Calculated properties

Q: What does r²SCAN+rVV10 give for KHf2S4 (P2/m)?
A: The D_calc is 5.07 g/cc, the energy relative to the most stable decomposition products is -10 meV per atom, the E_coh per atom is 5.62 eV atom⁻¹ and the total DOS at the Fermi energy is 0.31 per eV per atom.

Task: estimate the DFT (r2SCAN) result for Na2GeTeO6 (R3, #146).
Answer: D_calc 4.74 g/cc, energy relative to the most stable decomposition products -44 meV per atom and E_coh per atom 4.22 eV atom⁻¹

Task: estimate the DFT (r2SCAN) result for InBiO3 (Pnma, #62).
Answer: D_calc 8.99 g/cc, energy relative to the most stable decomposition products 36 meV per atom and E_coh per atom 4.17 eV atom⁻¹

Task: estimate the r²SCAN+D4 result for Sc2O2ICl (Pmm2, #25).
Answer: D_calc 3.76 g/cc and energy relative to the most stable decomposition products 30 meV per atom

Task: estimate the DFT (r2SCAN) result for PdMg2 (Pnma, #62).
Answer: D_calc 4.90 g/cc, energy relative to the most stable decomposition products 12 meV per atom, E_coh per atom 3.02 eV atom⁻¹ and total DOS at the Fermi energy 0.34 per eV per atom

Q: What does DFT (r2SCAN) give for InReTi2 (Fm-3m, #225)?
A: The D_calc is 9.91 g/cc, the energy relative to the most stable decomposition products is 141 meV per atom, the E_coh per atom is 5.10 eV atom⁻¹ and the total DOS at the Fermi energy is 0.33 per eV per atom.

Task: estimate the DFT (r2SCAN) result for KB5C (Pm, #6).
Answer: D_calc 2.50 g/cc, energy relative to the most stable decomposition products 10 meV per atom and E_coh per atom 5.82 eV atom⁻¹

Q: What does DFT (r2SCAN) give for K2Zn2AlAs3 (P3m1)?
A: The D_calc is 3.86 g/cc and the E_coh per atom is 2.72 eV atom⁻¹.

Q: What does r²SCAN+rVV10 give for Cd3I4Br2 (Pmmn, #59)?
A: The D_calc is 5.48 g/cc, the energy relative to the most stable decomposition products is 23 meV per atom and the E_coh per atom is 2.22 eV atom⁻¹.

Q: What does r²SCAN+rVV10 give for NbSeS3 (P1, #1)?
A: The D_calc is 3.96 g/cc, the energy relative to the most stable decomposition products is 66 meV per atom and the E_coh per atom is 4.45 eV atom⁻¹.

Q: What does DFT (r2SCAN) give for ScCsO2 (R3m, #160)?
A: The D_calc is 5.38 g/cc, the energy relative to the most stable decomposition products is 144 meV per atom and the E_coh per atom is 5.37 eV atom⁻¹.

Task: estimate the r²SCAN+rVV10 result for HfZrI4 (P21/m).
Answer: D_calc 6.77 g/cc and E_coh per atom 4.03 eV atom⁻¹

Task: estimate the r²SCAN+rVV10 result for Bi2InLi (P4/mmm, #123).
Answer: D_calc 8.43 g/cc, E_coh per atom 2.48 eV atom⁻¹ and total DOS at the Fermi energy 0.395 per eV per atom

Q: What does r²SCAN+rVV10 give for AlLiCs2Cl6 (Fm-3m, #225)?
A: The D_calc is 3.41 g/cc, the energy relative to the most stable decomposition products is 10 meV per atom and the E_coh per atom is 3.65 eV atom⁻¹.

Q: What does DFT (r2SCAN) give for LiSCN (C2/m, #12)?
A: The D_calc is 1.60 g/cc, the energy relative to the most stable decomposition products is 145 meV per atom and the E_coh per atom is 4.66 eV atom⁻¹.

Q: What does r²SCAN+rVV10 give for NbO2(ClO2) (Cm)?
A: The D_calc is 3.57 g/cc and the E_coh per atom is 4.78 eV atom⁻¹.

Q: What does DFT (PBEsol) give for GeOsS (Pmn21, #31)?
A: The D_calc is 10.36 g/cc.

Experimentally, Ag3SbS3 (P21/c) has a density of 5.94 g/cm³ (pyrostilpnite, specific gravity, small natural crystal aggregate).
Q: What does DFT (r2SCAN) give for Ag3SbS3 (P21/c)?
A: The D_calc is 5.78 g/cc, the energy relative to the most stable decomposition products is -13 meV per atom and the E_coh per atom is 3.08 eV atom⁻¹.

Q: What does DFT (PBE) give for YAuGa (Pnma)?
A: The D_calc is 9.40 g/cc, the energy relative to the most stable decomposition products is -50 meV per atom, the E_coh per atom is 4.13 eV atom⁻¹ and the total DOS at the Fermi energy is 0.44 per eV per atom.

Task: estimate the DFT (r2SCAN) result for Au2Ra (P6/mmm, #191).
Answer: D_calc 11.42 g/cc, energy relative to the most stable decomposition products -82 meV per atom, E_coh per atom 3.52 eV atom⁻¹ and total DOS at the Fermi energy 0.27 per eV per atom

Task: estimate the r²SCAN+rVV10 result for V4TiB4P3 (P-6m2, #187).
Answer: D_calc 5.11 g/cc, energy relative to the most stable decomposition products 9 meV per atom, E_coh per atom 5.97 eV atom⁻¹ and total DOS at the Fermi energy 0.34 per eV per atom

Q: What does DFT (r2SCAN) give for ZnMg3O4 (Pmn21, #31)?
A: The D_calc is 3.56 g/cc, the energy relative to the most stable decomposition products is 82 meV per atom and the E_coh per atom is 4.80 eV atom⁻¹.

Task: estimate the DFT (r2SCAN) result for OsAsP (Pmn21, #31).
Answer: D_calc 10.31 g/cc and energy relative to the most stable decomposition products 3 meV per atom

Task: estimate the optB86b-vdW result for In3NbS2 (P-3m1).
Answer: D_calc 6.12 g/cc and total DOS at the Fermi energy 0.474 per eV per atom